Computed values

1. baddeleyite (zirconia), Os$_\text{Zr}$, charge +2, spin 1, about C1 symmetry, nucleus: Os with 7 O at 1.88 to 2.10 Å, part of the defect and with the most spin: DFT-HSE06 (remark: transition-metal guests' couplings missed their lab check; much of the isotropic part may be the PAW potential's error; the PAW potential made test molecules' isotropic parts too large; the orbital term is left out, and may be large; the isotropic part lacks core polarization; in a test radical the isotropic part was over 25% off the all-electron value) principal ¹⁸⁹Os hyperfine value (smallest in size) -261 MHz, principal ¹⁸⁹Os hyperfine value (middle in size) -308 MHz, principal ¹⁸⁹Os hyperfine value (largest in size) -354 MHz